Computed values

DFT (PBE) gives Sc2BeSi2 (P4/mbm) an enthalpy of formation of -0.58 eV per atom. r2SCAN+U gives LiCoO2 (Fd-3m, no. 227) (element: Li) an average lithium binding energy E_b of 4.42 eV per atom, a mean deinsertion voltage from the starting composition to the Li-free host of 4.42 V, a ΔV/V_0 on Li insertion (V_0 = volume of the Li-free host) of 3.3 %, an energy of the fully Li-extracted structure relative to competing phases of 227 meV/atom and a largest strain induced by complete lithium deinsertion of 2.9 %. PBEsol+DMFT at 600 K, paramagnetic predicts that VO (R-3, no. 148) (double counting: following, kelvin: 600) has a DMFT gap in the paramagnetic phase of 0.0 eV, an effective mass enhancement from dynamical mean-field theory of 3.7, a Sommerfeld coefficient γ per formula unit from DMFT of 13.4 mJ/(mol K²), a maximum persistent local moment μ_loc (one Cartesian component, paramagnetic DMFT) of 1.4 Bohr magnetons and a largest instantaneous local magnetic moment along one axis from DMFT of 2.17 Bohr magnetons. r2SCAN meta-GGA gives EuTiN2 (Fd-3m, no. 227) a maximum local magnetic moment of 6.36 Bohr magnetons, a net magnetization of 1.59 T, a magnitude of the spin polarization at the Fermi level of 69 % and an E(lowest non-FM order) − E(FM) of 21 meV per magnetic atom. r2SCAN+U predicts that GaCrWO6 (P-42_1m, no. 113) (remark: the magnetic order is undecided) has a magnetic moment per atom of 0.33 Bohr magnetons per atom. r2SCAN meta-GGA gives CaMnGe2O6 (C2/c) an enthalpy of formation of -2.23 eV per atom. r2SCAN meta-GGA gives Sr4CoO5 (P2_1/m, no. 11) a theoretical lowest direct bandgap of 1.14 eV. DFT (PBE) predicts that Cs3LiPb4 (Cmcm, no. 63) has a theoretical lowest direct bandgap of 0.60 eV.